First-principles data

We ran r2SCAN meta-GGA on MnLaSi2 (Cmcm) and found that its calculated band gap is 0.0 eV. When NbLuS2O2 (C2) is calculated with SevenNet-l3i5+D3(BJ) (machine-learned potential), the ΔH_f is -2.2 eV atom⁻¹. We ran GGA-PBEsol on RuMn5 (Cmmm) (remark: doubtful) and found that its DOS within ~0.2 eV of E_F is 1.168 states/eV per atom, its near-E_F spin polarization is -5.66 %, its Hill-averaged shear modulus G_H is 118.7 GPa, its Hill-averaged Young's modulus is 291.3 GPa, its maximum spin magnetic moment on a single atom is 1.894 μB and its Poisson's ratio from the Hill-averaged bulk and shear moduli is 0.227. We ran rVV10 on NiPtAl2 (I-4m2) and found that its atomic volume is 14 Å³/atom.